RbCaVF6 in Imma was studied in r²SCAN+U, where its energy above the ground-state hull equals 31 meV atom⁻¹ and its crystallographic density D_x equals 3.42 g/cm^3.